First-principles data

monoclinic Ta3La2Ge4 (P2_1/c, No. 14) by DFT-r2SCAN -> states at the Fermi level 0.55 per eV per atom